Simulation summary

According to DD-RSH-CAM, a Pt dopant on a Hf site (Pt_{Hf}) in 1T-HfS₂ has a highest stable charge state of 0.00 e. At the PBEsol on HSE06 geometries level, Nb on Hf's site next to S on O's site in monoclinic HfO2 in P21/c (charge 0, spin 1/2, on the O site with 3 Hf at a mean 2.08 Å, about C1 symmetry, nucleus: Hf with 7 O at 2.04 to 2.23 Å, 3.49 Å from the atom with the most spin) (remark: hardly checked against measurements for such a metal; the isotropic part lacks core polarization) shows an isotropic component of the ¹⁷⁷Hf hyperfine tensor of 12.4 MHz and a ¹⁷⁷Hf dipolar HFC A_dip (A∥ = A_iso + 2A_dip) of 0.39 MHz. According to optB88-vdW//rev-vdW-DF2, the surface reaction SiH₂Cl₂* → SiH₂Cl* + Cl* on silicon-terminated NbSi₂(101̄2) precovered with 7.8 CH₃O/nm² (1.53 nm² cell) (remark: the same calculation in rev-vdW-DF2 missed its lab check on clean surfaces' barriers; the surface itself rearranges; the layer rearranges into a higher form than its reference, and a lower one may exist; only an estimate, as no saddle converged; it binds differently on the clean surface; further bonds break past the saddle) has a ΔE_TS relative to the clean surface (gas-phase reference for both) of 1.87 eV. At the finite-field PBEsol level, those unreacted O-H bonds that were held in place (16 per cell) around the step O-H* + Hf(OMe)4 → O-Hf(OMe)3* + MeOH on (0001)-oriented α-Al₂O₃ with a hydroxylated surface (15.3 bridging OH sites/nm²) (1.4 nm² cell) (remark: not checked against measurements; the product may have lower forms; each bond is taken as a local mode) shows an integrated molar absorption coefficient summed over their IR stretching bands (after the step, field normal to the surface) of 95 km/mol. At the r2SCAN+rVV10 level, the band of the Pt-C stretch of CH3 bonded to Pt (mixed with the skeletal bend at C bonded to three C and Pt; skeletal bend at CH bonded to two C, Pt and Ru; one mode per cell) at the reacting site after the step Pt(MeCp)Me3 → C9H15Pt* + H* (Pt(MeCp)Me3 dissociates at a C-H bond of the ring's methyl) on adsorbate-free Ru(0001) (1.0 nm² cell) (remark: not checked against measurements; the product may have lower forms) shows an IR intensity per cell with the field normal to the surface of 7.9 km/mol. At the r2SCAN+rVV10 level, a 3-atom Zn cluster on bare tetragonal W2N(001), of the β-Mo2N type (unreacted with the surface) (remark: this method missed its lab check; the slab's magnetism may be an artefact; the surface is metastable, as it has a lower form) shows a flat-lying to heaped or upright conversion energy of 1.74 eV. According to HSE, interstitial O near the interface of SiO₂ on the polar faces of GaN (0.2 Å into the GaN from interface 1, the Ga face, (0001), of GaN against SiO2, bonded to 2 Ga + 1 N at charge +2, bonded to 3 Ga at charge -2) (remark: one site in one model; this method missed its lab check) has a Fermi-contact term A_iso for O-17, atom of highest spin density, q = -1 of -32.7 MHz. According to r2SCAN+rVV10, the band of the O-H stretch of weakly hydrogen-bonded OH bonded to Si (the higher in wavenumber of 2 such; 2 modes per cell) at the reacting site before the step O-SiMe3* + HfCl4 → O-HfCl3* + SiMe3Cl (earlier: SiMe3(NMe2) binds at O-H and loses NMe2 as HNMe2) on α-cristobalite SiO2(101) with 4.9 single silanols per nm² (1.6 nm² cell) (remark: such values missed their lab check in r2SCAN+rVV10; rough for a hydrogen-bonded group) has a Morse-estimated fundamental ν_01 of 3556 cm⁻¹. According to r2SCAN+rVV10, layered hexagonal (held flat) AlN with Sr on 8.33% of the cation sites and Sn on 8.33% of the cation sites (stress-free, one quasi-random Al40Sr4Sn4N48 cell) has an ECN of N of 4.0 and a mean bond length around N of 1.970 angstrom. According to PBE0-D3(BJ)/SMD//B3LYP-D4, the wet-etch step in which aqueous OH⁻ with N(CH₃)₄⁺ cleaves the Ge-Ge bond of GeH(GeH₃)(OH)-GeH₃ (cluster model of Ge) (3 further explicit waters, etchant at 1 mol/L, its parts already together, associative path) (remark: this method missed its lab check) has a G_rel of the reactant complex (RC) at 25 °C, with the infinitely separated reactants set to zero of 3.4 kJ mol⁻¹, a first transition-state free energy with respect to infinitely separated reactants (germanium–oxygen bond formation and hydrogen transfer, 25 °C) of 34.5 kJ mol⁻¹, a G_rel of the 1st intermediate (adduct, T = 25 °C, referenced to separated reactants) of 27.2 kJ mol⁻¹, a relative Gibbs energy ΔG of INT2 (bond cleaved, incoming group bound to the central atom, 25 °C, separated reactants as zero) of 48.4 kJ mol⁻¹, a Gibbs energy ΔG of transition state 3 (hydrogen transfer step) with respect to infinitely separated reactants at 25 °C of 66.3 kJ mol⁻¹ and a product-complex free energy at 25 °C, referenced to the free reactants of 13.4 kJ mol⁻¹. According to HSE, a B dopant on a Si site next to a F dopant on an O site (B_{Si}–F_{O}) in sinoite (Si₂N₂O) (charge -1, spin 1/2, about C1 symmetry, nucleus: Si with 1 F at 1.69 Å and 3 N at 1.79 to 1.91 Å, with the most spin) (remark: this charge is never the stable one; the isotropic part lacks core polarization) has a smallest-magnitude principal value of the ²⁹Si hyperfine tensor of -968 MHz, a middle principal silicon-29 HFC value by magnitude of -977 MHz and a silicon-29 hyperfine interaction along the principal axis of strongest coupling of -1106 MHz. According to r²SCAN, a W dopant on an In site next to the O self-interstitial (W_{In}–Oᵢ) in bixbyite In₂O₃ in Ia3̄ (charge +1, C1 symmetry, local vibrational mode: the 2nd highest of 5) (remark: its lab check passed, but had no case like this) has a harmonic vibrational wavenumber of 735 cm⁻¹, a harmonic frequency ω with the defect oxygen atom labeled as ¹⁸O instead of ¹⁶O of 725 cm⁻¹ and an ω_harm (¹⁶O → ¹⁸O at an O 2.39 Å from the defect O) of 718 cm⁻¹. According to r²SCAN, a Zn atom (bonded to 4 O; 3.70 Å from the defect) at interstitial H (charge -1; as H on metal; nearest metals In at 1.8 Å, Ga at 2.5 Å, Zn at 2.7 Å, In at 3.0 Å and Ga at 3.1 Å) in amorphous In-Ga-Zn oxide (In:Ga:Zn = 3:2:1) (remark: such values missed their lab check; a learned potential made the glass; usually not the lowest form at this charge) has a nuclear quadrupole coupling constant C_Q of ⁶⁷Zn of 30.9 MHz and an electric field gradient asymmetry parameter of 0.47. According to r2SCAN molecular dynamics, one impact of a neutral 5 eV F atom on Si(100)-(2×1), with one Br on each dimer atom (incident along the normal, aimed at a point 0.1 Å from the highest Si atom, on a line that passes 0.77 Å from Br 2.1 Å above the top and 0.10 Å from Si at the top, slab at 0 K, depths below the host's highest atom, negative above it) (remark: one trajectory, not a mean) has a potential energy change at 160.3 fs of 1.75 eV and a potential energy change at 538.3 fs of 0.67 eV. According to r2SCAN-D4//ωB97X-D3(BJ), the gas-phase dissociation ScCp2(SH) → ScCp(SH) + Cp (remark: not checked against measurements) has a D_0 of 4.25 eV. At the B2GP-PLYP-D3(BJ)//ωB97X-D3(BJ) level, the gas-phase dissociation SbCl2(NEt2) → SbCl2 + NEt2 (remark: not checked against measurements) shows a D_0 of 2.45 eV. At the DD-RSH-CAM level, a F dopant on a P site (F_{P}) in ordered In₀.₂₅Al₀.₇₅P in P4̄3m (an ordered alloy) (remark: a further charge may be stable) shows a highest stable charge state of 2 e and a lowest stable charge state of 0.00 e. At the GGA-PBEsol level, perovskite BaTiO3 with 4 Sr for Ba and 4 Hf for Ti in 8 formula units (one quasi-random cell, stress-free, space group P1) (remark: not checked against measurements) shows a calculated band gap of 2.67 eV. According to r2SCAN + one-dimensional multiphonon theory with HSE06 coupling, a Bi dopant on a Zr site (Bi_{Zr}) in monoclinic ZrO₂ in P2₁/c (net spin 1 μB at charge 0 and 0 μB at charge -1) (remark: one charge is never the lowest (negative U); the host also self-traps holes; other routes probably dominate; such values missed their lab check badly, and real capture can be far faster) has a hole trapping cross-section at 300 K, direct multiphonon mechanism, trap charge -1 before capture of 2.6e-17 cm². At the HSE06 (partly with r2SCAN force constants) + T-matrix and Boltzmann transport level, Co in an interstitial position (Coᵢ) in w-AlN (charge -1, no free-carrier scattering, 1e20 defects/cm³) (remark: the same calculation in r2SCAN missed its lab check on dopants that give free carriers; the defect's scattering is probably a little low; from a small supercell, whose images affect the defect strongly) shows a mode-averaged phonon-defect scattering rate at 2 THz with only the interatomic force constants (IFCs) perturbed of 0.20 ns⁻¹, a mode-averaged phonon-defect scattering rate at 3 THz with only the interatomic force constants (IFCs) perturbed of 1.2 ns⁻¹, a mode-averaged phonon-defect scattering rate at 4 THz with only the interatomic force constants (IFCs) perturbed of 4.3 ns⁻¹, a mode-averaged phonon-defect scattering rate at 6 THz with only the interatomic force constants (IFCs) perturbed of 41 ns⁻¹, a mode-averaged phonon-defect scattering rate at 8 THz with only the interatomic force constants (IFCs) perturbed of 150 ns⁻¹ and a mode-averaged phonon-defect scattering rate at 12 THz with only the interatomic force constants (IFCs) perturbed of 180 ns⁻¹. According to PW6B95-D3(BJ)//ωB97X-D3(BJ), the reactant complex of the gas-phase abstraction Rh(EtCp)(CO)2 + Cl → Rh(cyclo[C(CH2CH2)CHCHCHCH])(CO)2 + HCl (doublet) (remark: not checked against measurements) has a H − H(separated reactants) at 298 K of -152.9 kJ mol⁻¹. At the optB86b-vdW on r2SCAN geometries level, Al diffusing by the vacancy mechanism in Mo₃Si in Pm3̄n (on Mo's site, paired with a vacancy of Mo) (remark: not checked against measurements; an upper bound; activation energies built on it missed their lab check) shows a 3D migration barrier of 2.33 eV and an E_saddle,max (solute hops) − E_min (solute–vacancy pair) of 1.39 eV. At the PBEsol at r2SCAN's lattice level, Zr on Y's site next to interstitial H in cubic Y2O3 in Ia-3 (charge -1, C1 symmetry, local vibrational mode: the 2nd highest of 3) shows a harmonic vibrational wavenumber of 1062 cm⁻¹. At the HSE level, an Al vacancy near the interface of Si3N4 on the polar faces of Al0.25Ga0.75N (5.8 Å into the Al0.25Ga0.75N from interface 1, the metal face, (0001), of Al0.25Ga0.75N against Si3N4, at a site bonded to 4 N) (remark: one site in one model) shows a net spin moment of the cell at charge 0 of 3 μB, a shortest N–N internuclear distance across the vacancy with defect charge q = 0 of 3.40 angstrom and a max. Hirshfeld spin per atom (N, q = 0) of 0.62 μB. At the PBEsol on r2SCAN geometries level, Au migration by the interstitial mechanism in Ta2C in P-3m1 (remark: not checked against measurements) shows an activation energy for migration within the (001) plane of 3.56 eV, an upper bound on the barrier to 3D long-range migration, E_m of 4.92 eV and a solution energy at the highest saddle point, relative to bulk Au of 10.11 eV. At the ωB97M-V//ωB97X-D3(BJ) level, the gas-phase ion-pair formation e⁻ + CrCp(OH) → Cr(OH)⁺ + Cp⁻ + e⁻ (remark: not checked against measurements) shows a 0 K thermochemical limit for the reaction of 9.01 eV. According to transition-state theory with Eckart tunneling on PW6B95-D3(BJ)//ωB97X-D3(BJ), the gas-phase abstraction Ti(N(CH3)2)2Cl2 + OH → Ti(CH3NCH2)(N(CH3)2)Cl2 + H2O (remark: not checked against measurements; in ωB97M-V at 300 °C it's limited by collisions, so only an upper bound; overstated, as the saddle lies below the reactants) has a base-10 logarithm of the limiting high-pressure rate constant k_∞ in cm³ molecule⁻¹ s⁻¹ at 100 °C of -9.3, a base-10 logarithm of the limiting high-pressure rate constant k_∞ in cm³ molecule⁻¹ s⁻¹ at 200 °C of -9.2, a base-10 logarithm of the limiting high-pressure rate constant k_∞ in cm³ molecule⁻¹ s⁻¹ at 300 °C of -9.2 and a base-10 logarithm of the limiting high-pressure rate constant k_∞ in cm³ molecule⁻¹ s⁻¹ at 400 °C of -9.1. At the PBEsol on r2SCAN geometries level, a Nb dopant on an Ir site (Nb_{Ir}) in IrSi in Pnma (remark: not checked against measurements) shows a Nb impurity formation energy, referenced to bulk Nb and bulk Ir of 0.84 eV. According to LC-ωPBE-D3(BJ)/SMD//B3LYP-D4, the aqueous cleavage of the Si-P bond of SiH2(OH)-PH2 (a cluster model of phosphorus-doped silicon) by water (helped by NH3) (3 further explicit waters, etchant at 1 mol/L, associative path) (remark: this method missed its lab check) has an effective activation Gibbs energy at 25 °C (maximum rise above the lowest preceding minimum, reactants included) of 49.6 kJ mol⁻¹ and a common logarithm of the transition-state theory (TST) rate per bond per second in 1 molar etchant at 25 °C of 4.1. According to harmonic transition-state theory on optB88-vdW//rev-vdW-DF2, CH₃OH* dissociation into CH₃* and OH* on Mo(321) with 2.7 preadsorbed CH₂CHCH₂ per nm² (1.11 nm² cell) (remark: the same calculation in rev-vdW-DF2 missed its lab check on clean surfaces' barriers; a structure isn't fully relaxed; any barrier to entering the layer is left out) has a log10 of the probability of reaction per impinging gas molecule at 300 °C, provided the layer does not block it of -1.8. According to HSE, a Si dopant on a La site (Si_{La}) in hexagonal La₂O₃ (charge 0, spin 1/2, about Cs symmetry, nucleus: La with 7 O at 2.33 to 2.84 Å, 3.8 Å from the atom with the most spin) (remark: hardly checked against measurements for such a metal; this charge is never the stable one; probably depends on the cell's size; the orbital term is left out, and may be large; the isotropic part lacks core polarization) has an eigenvalue of the ¹³⁹La hyperfine interaction tensor with the smallest absolute value of 53.5 MHz, a lanthanum-139 principal hyperfine constant A_2 (second largest in magnitude) of 59.3 MHz and a lanthanum-139 principal hyperfine constant A_zz (largest in magnitude) of 70.7 MHz. At the r²SCAN level, a Zn atom (bonded to 4 O; 2.46 Å from the defect) at interstitial H (charge -1; as a hydroxyl; nearest metals Zn at 2.5 Å, Zn at 2.5 Å, Zn at 2.8 Å, Zn at 2.9 Å and Ga at 3.0 Å) in gallium zinc oxide (amorphous, 1 Ga per 5 Zn) (remark: such values missed their lab check; a learned potential made the glass; metals trap two of the electrons, and in HSE06 such forms are almost never as stable as charge +1; includes a lasting rearrangement of the glass) shows a nuclear quadrupole coupling constant C_Q of ⁶⁷Zn of -20.1 MHz and an electric field gradient asymmetry parameter of 0.59.